Formula; Symmetry; Case; Theory; Remark; Work function φ [eV]
PdTi; -; (010)-oriented film, thickness ≈ 11 Å, indices referred to the ordered cell, Ni substituted for the outermost Pd; HSE06; -; 3.99
Mn5MoV4 (110) surface; P4/mmm, No. 123; film 8.1 angstroms in thickness; r2SCAN+rVV10; -; 4.88
Al2Mo (001) surface; Cmcm, No. 63; film 5.5 angstroms in thickness; HISS; -; 4.22
C4NbTa4 (001) surface; I4/m, No. 87; film 6.7 angstroms in thickness; HSE06; -; 3.44
Au2In (101) surface; I4/mcm, No. 140; film 13.6 angstroms in thickness; LDA; -; 4.76
B2Pt5 (001) surface; C2/c, No. 15; film 11.4 angstroms in thickness; HSE06; -; 5.66
NbTa10; -; (001)-oriented film, approximately 7 Å thick, {510} in cubic notation, with tungsten replacing the outermost tantalum; vdW-DF3-opt1; -; 4.17
TiNi4Cu3; I4/mmm; (100) surface, 5.5 Å film; HSE06; -; 4.55
ZrIr6Al5; Cmmm; (010) surface, 6.3 Å film; SCAN+rVV10; -; 5.21
Pd4VW (110) surface; P4/mmm, No. 123; film 3.9 angstroms in thickness; HSE06; -; 4.45
RhPt3; I4/mmm; (100) surface, 7.8 Å film; r²SCAN; -; 5.53
CoMo2Ni2Si4 (10-10) surface; P-3m1, No. 164; film 6.5 angstroms in thickness; SG4; -; 4.66
Hf3S2SeTe3; P31m, No. 157; 2D sheet, number of layers: 3; LDA; doubtful; 4.97
Mg5Cu; -; (10-10) film, about 9 Å thick ({11-20} on the underlying hexagonal axes); PBEsol+D3(BJ); -; 3.53
Pt8Ag; P-31m; (0001) surface, 6.8 Å film; r2SCAN+SOC; -; 5.69
Mo2TaW (010) surface; Immm, No. 71; film 4.5 angstroms in thickness; r2SCAN+SOC; -; 4.60
AgLa2Si; -; (010)-oriented film, thickness ≈ 9 Å, indices referred to the ordered cell; PBEsol; -; 2.96
Ag2Al2Ga4Mg3 (10-10) surface; P-3m1, No. 164; film 7.6 angstroms in thickness; r²SCAN; -; 4.34
InZnZr2; -; (100)-oriented film, t_film ≈ 11 Å, surface ∥ parent {110}_tet, Cd replacing the outermost In; r²SCAN; -; 3.91
TiTaNb; I4mm; (100) surface, 4.9 Å film; MGGAC; -; 3.60
LaCoBN; P4/nmm; (100) surface, 5.5 Å film; r²SCAN; -; 3.12
Ba3Au; Cmcm; (110) surface, 8.4 Å film; HSE06; -; 2.31
AuSb (110) surface; Fm-3m, No. 225; film 8.0 angstroms in thickness; HSE06; -; 4.74
AuPt3Zn2 (110) surface; P4/mmm, No. 123; film 8.0 angstroms in thickness; r²SCAN; -; 5.04
Ni2YZn4 (100) surface; I4/mmm, No. 139; film 9.5 angstroms in thickness; r²SCAN; -; 4.07
Ge2Hf2Ti (100) surface; P4/mbm, No. 127; film 10.3 angstroms in thickness; PBEsol; -; 3.88
Hf2N4NbZr (100) surface; I-4m2, No. 119; film 9.0 angstroms in thickness; HSE06; doubtful; 2.27
TaAu2Cu; P4mm; (110) surface, 10.1 Å film; rev-vdW-DF2; -; 4.89
NiSn5Y3 (10-10) surface; P-62m, No. 189; film 13.3 angstroms in thickness; LDA; -; 3.55
Ag5Pd2 (001) surface; C2/c, No. 15; film 11.0 angstroms in thickness; r2SCAN+SOC; -; 4.28
CuGe2SrZn; -; (100)-oriented film, thickness ≈ 9 Å, indices referred to the ordered cell, In substituted for the outermost Zn; r²SCAN; -; 3.83
Pt4Ag; C2/m; (001) surface, 17.9 Å film; r²SCAN; -; 5.77